{"compound": "amorphous In-Ga-Zn-O (In:Ga:Zn = 4:2:3)", "system": "O atom (bonded to 1 In, 1 Ga and 1 Zn at 1.81 to 2.14 Å), no defects, quench #4", "method": "r2SCAN with semicore states", "remark": "such values missed their lab check; a learned potential made the glass", "¹⁷O C_Q [MHz]": 4.44}
{"compound": "a-InZnO (In:Zn = 1:1)", "system": "O atom (bonded to 3 In and 1 Zn at 2.00 to 2.25 Å), no defects, quench #2", "method": "LAK on r2SCAN geometries", "remark": "such values missed their lab check; a learned potential made the glass", "¹⁷O C_Q [MHz]": 2.27}
{"compound": "amorphous In-Ga-Zn oxide (In:Ga:Zn = 1:2:1)", "system": "O atom (bonded to 1 Ga and 3 Zn; 2.86 Å from the defect) at an O vacancy (charge +2; the missing O was bonded to 1 In, 1 Ga and 1 Zn; nearest metals Zn at 2.1 Å, Ga at 2.7 Å, In at 2.9 Å, Zn at 3.4 Å and Ga at 3.5 Å)", "method": "LAK on r2SCAN geometries", "remark": "such values missed their lab check; a learned potential made the glass; includes a lasting rearrangement of the glass; the sign means little, as η is near 1", "¹⁷O C_Q [MHz]": -0.82}
{"compound": "amorphous In-Ga-Zn-O (In:Ga:Zn = 2:1:3)", "system": "O atom (bonded to 3 In and 1 Zn; 2.80 Å from the defect) at an O vacancy (charge +2; the missing O was bonded to 2 In and 1 Zn; nearest metals Zn at 2.1 Å, In at 2.2 Å, In at 2.3 Å, In at 3.3 Å and Zn at 3.5 Å)", "method": "r²SCAN", "remark": "such values missed their lab check; a learned potential made the glass", "¹⁷O C_Q [MHz]": 1.76, "quadrupole asymmetry parameter η": 0.71}
{"compound": "amorphous In-Ga-Zn-O (In:Ga:Zn = 3:1:1)", "system": "O atom (bonded to 2 In, 1 Ga and 1 Zn; 3.76 Å from the defect) at interstitial H (charge +1; as a hydroxyl; nearest metals In at 2.6 Å, Zn at 2.7 Å, In at 2.7 Å, Ga at 2.7 Å and In at 2.8 Å)", "method": "LAK on r2SCAN geometries", "remark": "such values missed their lab check; a learned potential made the glass", "¹⁷O C_Q [MHz]": 3.17}
{"compound": "amorphous InGaZnO4", "system": "O atom (bonded to 1 In and 2 Ga; 3.48 Å from the defect) at an O vacancy (charge +2; the missing O was bonded to 3 In and 1 Zn; nearest metals Zn at 1.7 Å, In at 2.2 Å, In at 2.3 Å, Ga at 3.1 Å and Ga at 3.3 Å)", "method": "r²SCAN", "remark": "such values missed their lab check; a learned potential made the glass; includes a lasting rearrangement of the glass", "¹⁷O C_Q [MHz]": 5.03, "quadrupole asymmetry parameter η": 0.73}
{"compound": "a-GaZnO (Ga:Zn = 1:1)", "system": "O atom (bonded to 1 Ga and 3 Zn; 3.49 Å from the defect) at an O vacancy holding one H (charge -1; as H on metal; the missing O was bonded to 2 Ga and 2 Zn; nearest metals Zn at 1.9 Å, Ga at 2.1 Å, Ga at 2.1 Å, Zn at 2.2 Å and Zn at 3.2 Å)", "method": "HSE06 on r2SCAN geometries", "remark": "such values missed their lab check; a learned potential made the glass; metals trap two of the electrons, and in HSE06 such forms are almost never as stable as charge +1", "¹⁷O C_Q [MHz]": -2.20}
{"compound": "amorphous In-Ga oxide (In:Ga = 1:2)", "system": "O atom (bonded to 2 In and 1 Ga; 2.68 Å from the defect) at interstitial H (charge -1; as H on metal; nearest metals Ga at 1.5 Å, In at 3.0 Å, In at 3.0 Å, Ga at 3.1 Å and Ga at 3.2 Å)", "method": "HSE06 on r2SCAN geometries", "remark": "such values missed their lab check; a learned potential made the glass; usually not the lowest form at this charge", "¹⁷O C_Q [MHz]": 5.75}
{"compound": "amorphous In-Ga-Zn-O (In:Ga:Zn = 5:1:3)", "system": "O atom (bonded to 4 In; 2.37 Å from the defect) at interstitial H (charge +1; as a hydroxyl; nearest metals Zn at 2.4 Å, In at 2.5 Å, In at 2.8 Å, In at 3.0 Å and In at 3.1 Å)", "method": "HSE06 on r2SCAN geometries", "remark": "such values missed their lab check; a learned potential made the glass", "¹⁷O C_Q [MHz]": -2.55}
{"compound": "amorphous In-Ga-Zn-O (In:Ga:Zn = 1:1:2)", "system": "O atom (bonded to 4 Zn; 2.52 Å from the defect) at an O vacancy (charge +2; the missing O was bonded to 1 In, 1 Ga and 2 Zn; nearest metals Zn at 1.7 Å, In at 2.3 Å, Ga at 2.5 Å, Zn at 3.1 Å and Zn at 3.3 Å)", "method": "LAK on r2SCAN geometries", "remark": "such values missed their lab check; a learned potential made the glass; includes a lasting rearrangement of the glass", "¹⁷O C_Q [MHz]": -1.44}
{"compound": "amorphous In-Ga-Zn-O (In:Ga:Zn = 10:1:1)", "system": "O atom (bonded to 4 In at 2.15 to 2.63 Å), no defects, quench #2", "method": "r2SCAN with semicore states", "remark": "such values missed their lab check; a learned potential made the glass", "¹⁷O C_Q [MHz]": 0.79}
{"compound": "amorphous In-Ga-Zn oxide (In:Ga:Zn = 1:3:2)", "system": "O atom (bonded to 2 Ga and 1 Zn; 3.71 Å from the defect) at interstitial H (charge -1; as H on metal; nearest metals Zn at 1.6 Å, Ga at 1.8 Å, Zn at 2.8 Å, Zn at 2.9 Å and Ga at 2.9 Å)", "method": "HSE06 on r2SCAN geometries", "remark": "such values missed their lab check; a learned potential made the glass; usually not the lowest form at this charge", "¹⁷O C_Q [MHz]": 6.06}